## F-covered Ag(100) at a coverage of 9.0 F atoms/nm², starting from the clean surface, reaction F(g) → F(surface), lateral cell area of 1.33 nm²
RPBE//r²SCAN+rVV10 results
remark: r2SCAN+rVV10 missed its lab check
cumulative average reaction energy up to this coverage, starting from zero: -3.05 eV

## initially unpassivated, dimerized silicon (100) in the buckled p(2×2) structure, after adsorbing 1.7 nitrogen atoms per nm², reaction NH3(g) → N(surface) + 3/2 H2(g), lateral cell area of 1.18 nm²
HSE06//r²SCAN+rVV10 results
remark: r2SCAN+rVV10 missed its lab check on metals; a rebuilt layer, which a real surface needn't reach
cumulative average reaction energy up to this coverage, starting from zero: 0.06 eV

## N-covered Rh(100) at a coverage of 3.5 N atoms/nm², starting from the clean surface, reaction NH3(g) → N(surface) + 3/2 H2(g), lateral cell area of 1.15 nm²
r²SCAN+rVV10 results
remark: this method missed its lab check; its electronic state is in doubt
cumulative average reaction energy up to this coverage, starting from zero: 0.29 eV

## Ge(111)-Cl surface with 3.2 nm⁻² of additional adsorbed Cl on top of one Cl per top Ge atom, reaction HCl(g) → Cl(surface) + 1/2 H2(g), lateral cell area of 1.25 nm²
HSE06//r²SCAN+rVV10 results
remark: r2SCAN+rVV10 missed its lab check on metals; a rebuilt layer, which a real surface needn't reach
cumulative average reaction energy up to this coverage, starting from zero: 0.44 eV